Computed values

* GaAlSb₂ (P-4m2, no. 115): an optimally tuned hybrid (PBE-based, with a spin-orbit correction) theoretical difference between the minimum direct gap and the fundamental gap with the optimally tuned hybrid functional 0.00 eV
* LiAg₂GaAl₂O₆ (R-3m, no. 166): r2SCAN bulk modulus B0 160 GPa
* Zr₁₃N₁₅ (P-1, no. 2), Heᵢ defect: r2SCAN He–host binding energy for a single guest atom -0.64 eV, effective volume of one added helium atom 1.6 Å^3, change in total magnetic moment of the cell on adding one He atom 0.00 μB
* BeZnSi2As4 (I-4): r2SCAN average volume per atom 20.2 A^3/atom
* ScRhO₃ (Ibca, no. 73): HSE06 theoretical electronic band gap 2.35 eV
* SrMgHf2O6 (P42/nmc): r2SCAN volumetric mass density 7.54 g/cc, cohesive energy per atom 6.83 eV per atom
* NaCuHgHfO₄ (P2/c, no. 13): r2SCAN average volume per atom 14.7 A^3/atom
* Ti₂SbTe₂ (P6₃/mmc, no. 194): r2SCAN G 18 GPa, Young's modulus E 46 GPa